trigonal Pt3SnZrSe10 in P3m1, no. 156 was studied in r2SCAN+D3(BJ), where its formation enthalpy equals -0.7 eV/atom. Within DFT-LDA, orthorhombic RbCsS2 in Imm2, no. 44 is found to have a lowest Γ-point phonon frequency excluding acoustic modes (imaginary reported as negative) of 58.15 cm⁻¹. orthorhombic Zn2SrO3 in Cmmm, no. 65 was studied in DFT (PBEsol), where its formation enthalpy equals -1.7 eV/atom. CrB-type YSi (-1.6% uniaxial strain along [100]) was studied in r2SCAN meta-GGA, where its d_max from Si to its first coordination shell equals 2.503 Å and its average transverse strain equals 0.401 %. monoclinic Ga3InTeSe3 in Cm, no. 8 was studied in rVV10, where its average volume per atom equals 29 Å³ per atom. PdNO2Cl6 in Cmmm (at 1.5 GPa) was studied in HSE06+D3(BJ), where its average volume per atom equals 20 Å³ per atom. K2ScSbS4 in P2/m was studied in r2SCAN+rVV10 (remark: doubtful: it includes the strain energy of another functional's geometry), where its formation enthalpy equals -1.5 eV/atom. hexagonal GaY2Lu3N6 in P-6m2, no. 187 was studied in DFT (PBEsol) (remark: doubtful), where its electron effective mass equals 0.44 m₀.